| formula | symmetry | system | method | remark | result |
|---|---|---|---|---|---|
| Ga2LuAlO6 | R3 | - | PBEsol | doubtful | calculated band gap 3.3 eV |
| V₄Fe₄BiSb₃ | P-43m, No. 215 | - | r2SCAN | - | transverse speed of sound in a polycrystal 2.624 km/s; elastic Debye temperature 347.2 K |
| LaYAl₂O₆ | R32, No. 155 | - | PBE | - | lattice constant a 5.362 Å; lattice constant c 13.00 Å |
| Ta6CN2 | P312 | neutral N vacancy (site 1 of 2), 27-atom cell, from the pure elements | PBE | - | defect formation energy 3.5 eV |